Calculated properties

The reaction SiH3* → SiH3(g) (desorption of a radical) at a surface C atom on diamond (110) face with all other surface sites capped by H atoms (neighbouring C site occupied by H, cell area 1.07 nm²) was studied in HSE06-D3(BJ)//r2SCAN+rVV10 (remark: not checked against measurements), where its energy of desorption equals 2.92 eV.
The reaction H* → H(g) (desorption of a radical) at a surface N atom on H-covered AlN(000-1) (H on three top atoms in four, 1.00 nm² cell) was studied in RPBE//r2SCAN+rVV10 (remark: not checked against measurements), where its energy of desorption equals 4.53 eV.